First-principles data

## all-amorphous Al2O3-on-In3GaZn2O8 stack, Al atom (bonded to 5 O at 1.79 to 1.94 Å; 2.3 Å from the defect's centre; 5.5 Å into the amorphous Al2O3 from the other interface) at an O vacancy (charge 0; 4.2 Å into the amorphous Al2O3 from the interface) in a stack
HSE06 ΔSCF results
remark: atoms' shifts narrowly missed their lab check; one small model of the interface; the frozen core made Al's shifts 12% off in test molecules
aluminum 2p binding energy minus its average over the interior of the amorphous Al2O3 lacking the defect: -0.04 eV

## alpha-Al2O3 (R-3c), Si on Al's site next to Zr on Al's site, charge -2, atom: Al with 3 O at 1.79 Å, 2.4 Å from the defect
PBEsol ΔSCF on r2SCAN geometries results
remark: such values missed their lab check, which had only other elements
Al 2p core-level shift (CLS) referenced to the ideal bulk crystal: -1.58 eV

## wurtzite aluminium nitride (P63mc, #186), Y–N complex (Y_Al–N_i), charge +3, atom: Al with 6 N at 1.82 to 2.33 Å and 1 Al at 2.63 Å, 2.3 Å from the defect
HSE06 ΔSCF on r2SCAN geometries results
remark: such values missed their lab check, which had only other elements; an unsure alignment
Al 2p core-level shift (CLS) referenced to the ideal bulk crystal: 2.04 eV